Calculations on a Ga atom (bonded to 3 Cu of the surface) of reacted GaI3 (split into GaI (on Cu) and 2 × I (on Cu)) on clean Cu(111) (coverage 1.14 per nm²) with PBEsol ΔSCF on r2SCAN+rVV10 geometries (remark: its lab check passed, but had no case like this; its calibration, in a metal, may not carry over; other products may be lower) yield a core-level Ga 2p3/2 binding energy (from the Fermi level, calibrated to one measured line) of 1116.60 eV. With HSE06 ΔSCF on r2SCAN+rVV10 geometries, we obtain for a surface Ga atom (bonded to 4 O, and to O of the adsorbate; 1.9 Å below the adsorbate-free surface's top heavy atom) beside the adsorbed product of the step OH* + EtOH → OEt* + H2O on hydroxylated (010) surface of β-Ga2O3 with OH densities of 5.8 nm⁻² (terminal) and 5.8 nm⁻² (bridging) (coverage 0.73 per nm²) (remark: its lab check passed, but had no case like this; its calibration, in a metal, may not carry over; the product may have lower forms) a core-level Ga 2p3/2 binding energy (from the vacuum level of the adsorbate-free surface, calibrated to one measured line) of 1122.74 eV. With PBEsol ΔSCF on r2SCAN+rVV10 geometries, we obtain for a surface Ga atom (bonded to 3 As, and to C of the adsorbate; 0.2 Å below the adsorbate-free surface's top heavy atom) beside reacted GaMe3 (split into C2H6Ga (on As) and CH3 (on Ga)) on clean In0.5Ga0.5As(110) (coverage 0.69 per nm²) (remark: its lab check passed, but had no case like this; the alloy is an ordered stand-in; its calibration, in a metal, may not carry over; other products may be lower) a core-level Ga 2p3/2 binding energy (from the vacuum level of the adsorbate-free surface, calibrated to one measured line) of 1121.24 eV.